{"compound": "cubic Pt (platinum)", "space_group": "Fm-3m, no. 225", "system": "point defect Cu_Pt, 1 out of 27", "method": "DFT-PBE", "substitutional energy [eV]": -0.45}
{"compound": "trigonal GaIn2P2As", "space_group": "P3m1, no. 156", "system": "point defect Cd_Ga, 1 out of 4", "method": "DFT (LDA)", "substitutional energy [eV]": 1.10}
{"compound": "hexagonal WMoS2Se2", "space_group": "P-6m2, no. 187", "system": "point defect Nb_W, 1 out of 4", "method": "DFT (LDA)", "remark": "doubtful: it includes the strain energy of another functional's geometry", "substitutional energy [eV]": -1.06}
{"compound": "orthorhombic MgInAl2Si2", "space_group": "Pmn2_1, no. 31", "system": "point defect Sb_Si (next to 4 Al, 2 In and 3 Mg), 1 out of 8", "method": "BLYP", "remark": "doubtful: it includes the strain energy of another functional's geometry", "substitutional energy [eV]": -0.18}
{"compound": "Cu2Al3", "space_group": "P-3m1", "system": "Pt substituting for Cu, 1 in 12", "method": "PET-OMat-S (machine-learned potential)", "substitutional energy [eV]": -2.19}
{"compound": "CuAu-ordered GaAlAs2", "space_group": "P-4m2, no. 115", "system": "point defect Ge_As, 1 out of 16", "method": "WC", "remark": "doubtful: it includes the strain energy of another functional's geometry", "substitutional energy [eV]": 1.46}
{"compound": "rhombohedral Ca2NCl (calcium nitride chloride)", "space_group": "R-3m, no. 166", "system": "point defect Si_N, 1 out of 7", "method": "DFT-PBEsol", "substitutional energy [eV]": 4.13}
{"compound": "trigonal Mg2Zn2S3Se", "space_group": "P3m1, no. 156", "system": "point defect Cl_Se, at a (0001) biaxial strain of +1.6% (ordered structure's axes), site fraction 1/4", "method": "PET-OMat-S (machine-learned potential)", "substitutional energy [eV]": 0.44}
{"compound": "monoclinic MgCd4ZnTe6", "space_group": "Cm, no. 8", "system": "point defect Sb_Cd (site 4 of 4), 1 out of 12", "method": "MACE-MPA-0 (machine-learned potential)", "substitutional energy [eV]": 1.95}
{"compound": "zeta-Nb4C3", "system": "point defect N_C (site 2 of 2), 1 out of 12", "method": "PET-OMat-S (machine-learned potential)", "substitutional energy [eV]": -1.16}
{"compound": "CaIrO3", "space_group": "Cmcm", "system": "Ta substituting for Ir, 1 in 6", "method": "DFT-PBE", "remark": "doubtful: it includes the strain energy of another functional's geometry", "substitutional energy [eV]": -6.92}
{"compound": "half-Heusler LiInSn", "system": "point defect Ge_In, 1 out of 8", "method": "PET-OMAD-S (machine-learned potential)", "substitutional energy [eV]": 0.65}